Calculated properties

Fe2P5O15 (Pc) was studied in r2SCAN+U, where its bulk modulus B$_{0}$ equals 74 GPa.

Ag$_{4}$Sr$_{3}$Sb$_{4}$ (Immm) was studied in r2SCAN+rVV10, where its resistivity × MFP, worst axis equals 360 ×10⁻¹⁶ Ω m².

Within r2SCAN, BiPt$_{4}$P (C2/m) is found to have a platinum 5d occupation number per atom of 9.0, an occupied Pt 5d band centre relative to E$_{F}$ of -3.58 eV, a bismuth 6s occupation number per atom of 1.9, an occupied Bi 6s band centre relative to E$_{F}$ of -10.82 eV, a bismuth 6p occupation number per atom of 2.8 and an occupied Bi 6p band centre relative to E$_{F}$ of -4.24 eV.

Within r2SCAN, Bi3ScCr2O12 (C2/c) is found to have a hole effective mass at 26 degrees from the crystallographic c direction of 1.3 m_e, a hole effective mass along a direction 21° from [101] of 2.2 m_e and a hole effective mass along the b axis of 3.7 m_e.